r2SCAN-D4/SMD//B3LYP-D4 predicts that the wet-etch step in which aqueous HF2⁻ breaks the Si-N bond of the SiCN cluster model Si(CH2SiH3)(OH)2-NHSiH3 (3 further explicit waters, etchant at 1 mol/L, associative path) (remark: this method missed its lab check; in ωB97M-V/SMD it lies below a neighboring minimum, so is no barrier from that side) has a Gibbs energy of the second transition state relative to the separated reactants (Si-N breaks, 25 °C) of -3.3 kJ/mol.

PBE0-D3(BJ)/SMD//B3LYP-D4 gives the aqueous cleavage of the Si-C bond of Si(CH2SiH3)(OH)2-CH2SiH3 (a cluster model of SiC or SiCO) by water (helped by H2PO4⁻) (3 further explicit waters, etchant at 1 mol/L, dissociative path) (remark: this method missed its lab check; no saddle was found, so a constrained structure stands in for it) a Gibbs energy of the second transition state relative to the separated reactants (Si-O forms and 3 H transfers, 25 °C) of 111.0 kJ/mol.

DLPNO-CCSD(T)/CBS//B3LYP-D4 plus ωB97M-V/SMD solvation gives nucleophilic cleavage of the Si–O bond in SiH3-OH by aqueous F⁻ (3 further explicit waters, etchant at 1 mol/L, associative path) (remark: this method missed its lab check; no saddle was found, so a constrained structure stands in for it) a Gibbs energy of the second transition state relative to the separated reactants (Si-O breaks and H transfer, 25 °C) of 83.7 kJ/mol.

r2SCAN-D4/SMD//B3LYP-D4 gives the wet-etch step in which aqueous HF2⁻ breaks the Si-Ge bond of the SiGe cluster model SiH(GeH3)(SiH3)-GeH3 (3 further explicit waters, etchant at 1 mol/L, associative path) (remark: this method missed its lab check; no saddle was found, so a constrained structure stands in for it) a Gibbs energy of the second transition state relative to the separated reactants (Si-Ge breaks, 25 °C) of 93.7 kJ/mol.